{"compound": "one added water molecule, intact or split into two hydroxyls, in amorphous Ga-Zn oxide (Ga:Zn = 1:2)", "system": "at a site beside a void where it rests at charge 0 as two hydroxyls, with O bonded to Ga at 1.90 Å, Zn at 2.03 Å, Zn at 2.44 Å, and O bonded to Zn at 1.99 Å, Zn at 2.05 Å, Zn at 2.36 Å", "method": "HSE06", "remark": "a learned potential made the glass; not checked against measurements, and a related check on crystals missed; one site in one model", "energy of two hydroxyls relative to the intact molecule [eV]": -0.42}
{"compound": "one added water molecule (whole or as two hydroxyls) in amorphous InGaZnO4 of low density (5.53 g/cm³)", "system": "at a site beside a void where it rests at charge 0 as two hydroxyls, with O bonded to Zn at 1.96 Å, Zn at 2.00 Å, Zn at 2.02 Å, and O bonded to Zn at 2.00 Å, In at 2.11 Å", "method": "HSE06", "remark": "a learned potential made the glass; not checked against measurements, and a related check on crystals missed; one site in one model; includes a lasting rearrangement of the glass", "energy of two hydroxyls relative to the intact molecule [eV]": -1.16}